[HSE06-D3(BJ)//r2SCAN+rVV10] hydroxylated monoclinic ZrO2 (-111) surface with a bridging OH density of 4.5 nm⁻², reaction O-H* + Hf(NMe2)4 → O-Hf(NMe2)3* + HNMe2 (Hf(NMe2)4 = tetrakis(dimethylamido)hafnium) at a full inhibitor layer of butanal (bound by butanal + H* → C4H9O*; 3.0 per nm²), less one molecule per cell,, 1.33 nm² cell (remark: not checked against measurements; the separated products may be too high): reaction energy (from the separated reactants to the separated products) = -2.63 eV
[RPBE + dilute-defect thermodynamics] ZrAl in Cmcm, 0.2 at.% excess Al (remark: the same calculation in r2SCAN missed its lab check on diffusion in compounds): effective activation energy at 300 °C of diffusion by the Al vacancy, formation plus migration (along c) = 3.55 eV, effective activation energy at 300 °C of diffusion by the Zr vacancy, formation plus migration (along c) = 3.58 eV, effective activation energy at 300 °C of diffusion by the Al antisite-vacancy pair, formation plus migration (along c) = 3.32 eV, effective activation energy at 300 °C of diffusion by the Zr antisite-vacancy pair, formation plus migration (along c) = 5.51 eV, effective activation energy at 300 °C of diffusion by the Al interstitial, formation plus migration (along c) = 3.15 eV, effective activation energy at 300 °C of diffusion by the Zr interstitial, formation plus migration (along c) = 4.84 eV
[r2SCAN with semicore states] amorphous InGaZnO4 of low density (4.75 g/cm³), O atom (bonded to 2 In and 1 Zn at 1.87 to 2.10 Å), defect-free, quenched sample 7 (remark: such values missed their lab check; a learned potential made the glass): quadrupole coupling C_Q of ¹⁷O = 4.70 MHz
[PBE0-D3(BJ)//ωB97X-D3(BJ)] gas-phase dissociative ionization e⁻ + SiCl(NMe2) → SiCl + NMe2⁺ + 2 e⁻ (remark: not checked against measurements; a ground state's spin is unsure; the ion is taken intact, though it has a lower isomer): thermochemical threshold energy at 0 K = 12.58 eV
[r2SCAN+rVV10] (111) surface of iridium with 25% of its fcc hollows occupied by oxygen in a 2×2 superstructure, N atom (bonded to 2 H, and to 2 Ir of the surface) of intact adsorbed NH2, coverage 0.98 per nm²: bond length N-H = 1.02 Å, shortest bond length N-Ir (to the surface) = 2.05 Å, longest bond length N-Ir (to the surface) = 2.11 Å, height above the adsorbate-free surface's top heavy atom = 0.5 Å
[transition-state theory on r2SCAN+rVV10] a-SiO2 (4.1 OH/nm²), reaction O-H* + MoCl5 → O-MoCl4* + HCl at a full inhibitor layer of bis(dimethylamino)dimethylsilane (bound by SiMe2(NMe2)2 + H* → SiC4H12N* + C2H7N; 2.1 per nm²), less one molecule per cell,, 1.45 nm² cell, gas at 10 Pa (remark: not checked against measurements; one patch of a glass that a learned potential made; the reference layer relaxed to a lower form; the slab has a lower form; with estimated vibrations): Arrhenius activation energy of the reaction from the adsorbed state (400 °C) = 0.83 eV, log10 of the prefactor of the reaction from the adsorbed state in s⁻¹ (400 °C) = 13.2, log10 of the rate constant of the reaction from the adsorbed state in s⁻¹ (400 °C) = 7.0, log10 of the reverse rate constant in s⁻¹ (400 °C) = 8.3, Arrhenius activation energy of desorption of the gaseous product (400 °C) = 0.21 eV, log10 of the prefactor of desorption of the gaseous product in s⁻¹ (400 °C) = 14.3
[HSE06] wurtzite AlN in P6_3mc, interstitial B (B_{i}), in the lowest form on its migration path (remark: not checked against measurements): lowest principal value of the elastic dipole (positive if it expands the crystal) (charge +3, Fermi level at the valence band top) = -0.9 eV, middle principal value of the elastic dipole (positive if it expands the crystal) (charge +3, Fermi level at the valence band top) = -0.9 eV, highest principal value of the elastic dipole (positive if it expands the crystal) (charge +3, Fermi level at the valence band top) = 31.7 eV
[RPBE//r2SCAN+rVV10] clean Si(001)-2×1, strained by −3.0% in its plane, reaction P (second layer) + Si (top layer) → P (top layer) + Si (second layer) (direct exchange between the top two layers; the two bonded atoms swap places directly, with no adatom or vacancy to help), 2.22 nm² cell (remark: not checked against measurements): reaction energy = -0.60 eV, reaction energy (to the product, at the best site found) = -0.65 eV